Crystal, Symmetry, System, Method, Remark, Resonant phonon-scattering frequency [THz]
zinc-blende InP, F-43m, "Bi on P's site, neutral", PBEsol (partly with r²SCAN force constants) + T-matrix, not checked against measurements, 1.1